Simulation summary

Within HSE06 hybrid DFT, the (110) surface of ZrIrCoZn in F-43m (4.3 Å film) is found to have a workfunction of 3.95 eV.
The (110) facet of La1 Rh4 Sc5 in #123 (9.1 Å thick) was studied in r2SCAN meta-GGA, where its workfunction equals 3.65 eV.